{"formula": "SiBCN glass (H atomic fraction 8%, model stoichiometry Si₂₈B₂₄N₅₄C₈H₁₀)", "case": "one NH3 molecule, at one cell's bottleneck, in a ring of 6 Si, 3 B, 2 C and 7 N atoms, centred 1.44 Å from the nearest atom of the undisturbed glass, closest contact N to H 1.99 Å", "xc": "PBE0-D3(BJ) on r2SCAN+rVV10 geometries", "remark": "not checked against measurements; the glass is a bond-switching model; for the intact gas, which may also react with the glass; counted from a lower form of the glass", "barrier to diffusion (highest point of the easiest path through the glass, relative to the lowest site) [eV]": 3.09}
{"formula": "Si₃₀C₁₀O₅₅H₃₀ model of organosilicate glass (SiCOH) with a methyl-to-silicon ratio of 1:3", "case": "one NO molecule", "xc": "PBE0-D3(BJ) on r2SCAN+rVV10 geometries", "remark": "not checked against measurements; the glass is a bond-switching model; the search can miss sites where the gas takes an electron or reacts; in some cells the gas only turns or shifts at the saddle, or the top is approximate, as no saddle converged, or the barrier is only a lower bound for its path, or a lower site may be missing", "barrier to diffusion (highest point of the easiest path through the glass, relative to the lowest site, median over 5 cells) [eV]": 0.64}
{"formula": "amorphous HfAl2O5", "case": "one H2O molecule, at one cell's bottleneck, centred 1.73 Å from the nearest atom of the undisturbed glass, closest contact H to O 1.30 Å", "xc": "r2SCAN+rVV10", "remark": "not checked against measurements; a learned potential made the glass; for the intact gas, which may also react with the glass; counted from a lower form of the glass", "barrier to diffusion (highest point of the easiest path through the glass, relative to the lowest site) [eV]": 2.12}
{"formula": "Si₃₂C₁₆O₄₈H₃₂ supercell representing OSG (SiCOH) with one CH₂ bridge per three oxygen bridges", "case": "one NO molecule", "xc": "r2SCAN on r2SCAN+rVV10 geometries", "remark": "not checked against measurements; the glass is a bond-switching model; the search can miss sites where the gas takes an electron or reacts; in some cells a lower site may be missing", "barrier to diffusion (highest point of the easiest path through the glass, relative to the lowest site, median over 5 cells) [eV]": 0.68}
{"formula": "Al₂SiO₅ in the amorphous state", "case": "one He atom", "xc": "r2SCAN on r2SCAN+rVV10 geometries", "remark": "not checked against measurements; a learned potential made the glass; in some cells counted from a lower form of the glass", "barrier to diffusion (highest point of the easiest path through the glass, relative to the lowest site, median over 5 cells) [eV]": 0.89}
{"formula": "Si₄₆N₃₂C₂₆H₂₈ model of a-SiCN:H at 21 at% H", "case": "one Ne atom", "xc": "r2SCAN on r2SCAN+rVV10 geometries", "remark": "not checked against measurements; the glass is a bond-switching model; in some cells the top is approximate, as no saddle converged, or counted from a lower form of the glass", "barrier to diffusion (highest point of the easiest path through the glass, relative to the lowest site, median over 5 cells) [eV]": 1.10}
{"formula": "Ga₂O₃ in the amorphous state", "case": "one H2O molecule, at the bottleneck of one simulation cell, centered 1.86 Å from the nearest atom of the unperturbed glass, shortest guest–host contact H···O 1.37 Å", "xc": "r2SCAN on r2SCAN+rVV10 geometries", "remark": "not checked against measurements; a learned potential made the glass; for the intact gas, which may also react with the glass; the gas reacts beyond the saddle; one of the path's saddles is unconfirmed, so the barrier may be too low; a lower site may be missing", "barrier to diffusion (highest point of the easiest path through the glass, relative to the lowest site) [eV]": 2.62}
{"formula": "threefold-coordinated (sp²) amorphous BN", "case": "one NH3 molecule, at one cell's limiting aperture, a ring window of 9 B and 9 N atoms, centered 2.48 Å from the closest atom of the undeformed glass, nearest contact H–N 1.96 Å", "xc": "r2SCAN+rVV10", "remark": "not checked against measurements; the glass is a bond-switching model; for the intact gas, which may also react with the glass; the barrier is only a lower bound for its path; one of the path's saddles is unconfirmed, so the barrier may be too low; a lower path may be missing; counted from a lower form of the glass", "barrier to diffusion (highest point of the easiest path through the glass, relative to the lowest site) [eV]": 3.70}